Computed values

rev-vdW-DF2 gives the transition-state structure for H diffusing into the Rh(100) slab (the most weakly bound atom of an adsorbed layer of 15.5 H atoms/nm² (9 per cell), with the others left on the surface, between its most stable site up to 2.15 Å deep and that 2.15 to 4.3 Å deep) a H vibrational frequency (lower of two transverse modes, frozen lattice) of 1543 cm⁻¹ and a higher frequency of the two H modes orthogonal to the reaction coordinate in a rigid host of 1605 cm⁻¹.
ωB97M-V/SMD//B3LYP-D4 gives the second transition state in the aqueous cleavage of the Si-O bond of Si(OH)3-OAl(OH)2(H2O) (a cluster model of a silicate of Al) by water (3 further explicit waters, in pure water, associative path; at this point: H transfer) a Wiberg bond index of the Si–O bond to the leaving group of 0.56, a central Si atomic charge (IAO) of 1.89 e and an intrinsic atomic orbital (IAO) charge of the departing oxygen of -0.83 e.
r2SCAN+rVV10//rev-vdW-DF2 predicts that Si$_{2}$H$_{6}$* dissociation to SiH$_{3}$SiH$_{2}$* + H* on the Co/Si termination of CoSi(100), EtCp-precovered at 1.9 nm⁻² (1.56 nm² cell) (remark: not checked against measurements; it may split as it lands; the slab's lower magnetic state isn't used) has a reaction energy with each species adsorbed separately of -0.59 eV.
rev-vdW-DF2 gives the transfer of CH$_{3}$C(O)CHC(CH$_{2}$)O from adsorbed Ni(CH$_{3}$C(O)CHC(CH$_{2}$)O) onto the Al-terminated Ni$_{2}$Al$_{3}$(10$\bar{1}$1) surface leaving Ni as an adatom (remark: this method missed its lab check; the saddle is mainly another motion than the bond's breaking) an E$_{TS}$ − E$_{IS}$, with the adsorbed reactant as initial state of 0.86 eV.
r2SCAN+rVV10 predicts that polar orthorhombic (Pca21) Hf0.75Zr0.25O2 with La on 6.25% of the cation sites and compensating vacancies on 1.56% of the O sites (stress-free, one quasi-random Hf23Zr7La2O63 cell, uniform polarization reversal through the tetragonal structure) (remark: the tetragonal structure is distorted) has a transition-state cell volume normalised by the number of cation sites of 34.04 Å3 and a computed VBM–CBM gap (at the transition state) of 4.59 eV.
HSE06 ΔSCF on r2SCAN+rVV10 geometries predicts that a C atom (in C8H24N4Ta; bonded to 3 H and N; C-N 1.46 Å; one of 2 alike) of reacted Ta(NMe2)5 (split into C8H24N4Ta (on Al and N) and C2H6N (on Al)) on AlN(10$\bar{1}$0) (clean surface) (coverage 0.59 per nm²) (remark: its lab check passed, but had no case like this; other products may be lower) has a BE(C 1s) relative to E$_{vac}$ of the surface prior to adsorption (single-line experimental calibration) of 292.17 eV.
PBEsol gives wurtzite GaN with 4.17% Be and 4.17% Zr on the cation sublattice (stress-free, one quasi-random Ga44Be2Zr2N48 cell, lowest unconstrained path found for polarization reversal in 48 formula units) (remark: not checked against measurements) an activation barrier for ferroelectric switching of 106.6 meV per formula unit.
LAK on r2SCAN geometries predicts that a Zn atom (bonded to 4 O; 1.95 Å from the defect) at an O vacancy (charge +2; the missing O was bonded to 4 Zn; nearest metals Zn at 1.9 Å, Zn at 2.1 Å, Zn at 2.4 Å, Zn at 2.9 Å and Zn at 2.9 Å) in non-crystalline In-Zn oxide of metal composition In:Zn = 1:3 (remark: such values missed their lab check; a learned potential made the glass; the sign means little, as η is near 1) has a nuclear quadrupole coupling constant C_Q of ⁶⁷Zn of 20.6 MHz.
LAK on r2SCAN geometries gives an O atom (bonded to 4 In; 2.37 Å from the defect) at interstitial H (charge +1; as a hydroxyl; nearest metals In at 2.5 Å, Ga at 2.6 Å, In at 2.6 Å, Ga at 2.8 Å and In at 2.8 Å) in non-crystalline In-Ga oxide of metal composition In:Ga = 2:1 (remark: such values missed their lab check; a learned potential made the glass; the sign means little, as η is near 1) a ¹⁷O C_Q of -2.05 MHz.
RPBE//rev-vdW-DF2 predicts that the reaction Si2H6* → 2 SiH3* on Si-terminated IrSi(011) (axes b < a < c) precovered with 4.4 PF3 per nm² (1.57 nm² cell) (remark: only an estimate, as no saddle converged; it binds differently on the clean surface; the clean surface's value is doubtful; further bonds break past the saddle) has a change in transition-state energy from the clean surface, with both energies relative to the gas of 1.31 eV.
r²SCAN gives a substitutional aluminum dopant paired with carbon at an interstitial site ($\mathrm{Al_{Si}}$–$\mathrm{C_{i}}$) in diamond cubic Si (net spin 0 μB at charge +1 and 1 μB at charge 0, in a metastable form at charge 0) (remark: it has rearranged away from the named sites; the same atoms are lower as another defect; such energies were too low in their lab check) a vertical luminescence energy for conduction-band electron capture, initial defect charge +1 of 0.45 eV, a vertical photoionisation energy for electron release from charge state 0 of 0.54 eV, a vertical emission energy for radiative capture of a hole by the defect in charge state 0 of 0.24 eV and a vertical optical ionization energy, hole to the valence band, initial charge state +1 of 0.32 eV.
ωB97M-V//ωB97X-D3(BJ) predicts that the gas-phase protolysis Ti(CH3)(NH2)Cl2 + NH3 → Ti(CH3)(NH2)2Cl + HCl (remark: this method missed its lab check on transition metals' reaction enthalpies) has a 298 K reaction enthalpy of 81.1 kJ mol⁻¹, a Gibbs free energy of reaction at 100 °C and 1 bar of 78.6 kJ mol⁻¹, a Gibbs free energy of reaction at 200 °C and 1 bar of 77.5 kJ mol⁻¹, a Gibbs free energy of reaction at 300 °C and 1 bar of 76.2 kJ mol⁻¹ and a Gibbs free energy of reaction at 400 °C and 1 bar of 74.6 kJ mol⁻¹.
HSE06 gives a scandium-for-hafnium substitution paired with a tungsten-for-hafnium substitution (ScHf–WHf) in monoclinic HfO$_{2}$ [P2$_{1}$/c, #14] (charge 0, spin 1/2, about C1 symmetry, nucleus: O with 1 W at 1.98 Å, 1 Hf at 2.06 Å and 1 Sc at 2.09 Å, 1.98 Å from the atom with the most spin) an a$_{iso}$(¹⁷O) of 0.79 MHz, an axial component of the ¹⁷O hyperfine tensor, (A∥ − A$_{iso}$)/2 of -4.75 MHz, a C$_{Q}$(¹⁷O) of -2.78 MHz, a η$_{Q}$ of 0.59, a Voronoi spin population of the atom of 0.030 electrons and a N$_{p}$↑ − N$_{p}$↓ in the atom's PAW sphere of 0.007 electrons.
ωB97M-V//r2SCAN+rVV10 gives the reaction Al* + 3 F* + 2 CH3SH(g) → Al vacancy + AlF(SCH3)2(g) + 2 HF(g) at a top Al atom (originally bonded to 3 O and 3 F) on fluorine-passivated α-Al$_{2}$O$_{3}$(0001) with 15.3 fluorine atoms per nm² (1.37 nm² cell) (remark: r2SCAN+rVV10 missed its lab check on which materials etch) an overall reaction energy per atom removed of 6.18 eV.
r²SCAN predicts that beryllium at an interstitial site ($\mathrm{Be_{i}}$) in hexagonal N$_{6}$Ta$_{5}$ [P6$_{3}$/mcm, #193] has a net Bader charge of beryllium of 1.74 e, a magnetic moment on the Be atom of 0 μ_B, an Ω$_{rel}$ of 2.2 Å3 and a nearest Be–N separation of 1.71 Å.
r²SCAN gives an In atom (with a share of the trapped electrons; neighbours O at 2.11, 2.14, 2.26 and 2.27 Å; nearest metal In at 3.11 Å; 1.75 Å from the defect) at an O vacancy with one H 3.1 Å away (charge -1; as H on metal; the missing O was bonded to 4 In; the metals nearest to the vacant site are In at 1.7 Å, In at 1.9 Å, In at 2.2 Å, In at 3.1 Å and In at 3.7 Å) in amorphous In-Ga-Zn oxide (In:Ga:Zn = 10:1:1) (remark: such values missed their lab check, which had only other elements; a learned potential made the glass; it may ionize in a larger cell; metals trap two of the electrons, and in HSE06 such forms are almost never as stable as charge +1) a ¹¹⁵In quadrupolar coupling constant C_Q of 317 MHz and an asymmetry parameter η of the electric field gradient tensor of 0.71.